DFT results

crystal, symmetry, system, method, Bader charge of the Ir atom (defect charge 0) [e]
rhombohedral Bi2Te3, R-3m, Ir on Bi's site, r2SCAN+rVV10, -0.20